Simulation summary

* UPtSn (P-62m), +1.5% uniaxial strain along [1-100], other dimensions held: DFT-r2SCAN density of states within about 0.2 eV of the Fermi level 0.747 states/eV per atom, spin polarisation near the Fermi level 68.76 %, largest spin moment on one atom 2.603 μB, uniaxial stress, positive in tension 2.475 GPa
* rocksalt gallium monotelluride (Fm-3m), -0.75% uniaxial strain along [001]: vdW-DF-cx density of states within about 0.2 eV of the Fermi level 0.413 states/eV per atom, mean Fermi velocity 11.05 10⁵ m/s, energy relative to the unstrained cell 0.404 meV/atom, uniaxial stress, positive in tension -0.750 GPa
* MoRu2Ni (P4/mmm): DFT-r2SCAN density of states within about 0.2 eV of the Fermi level 0.619 states/eV per atom, mean Fermi velocity 4.819 10⁵ m/s
* TiTaMo5 (Fmm2): DFT (LDA) density of states within about 0.2 eV of the Fermi level 0.806 states/eV per atom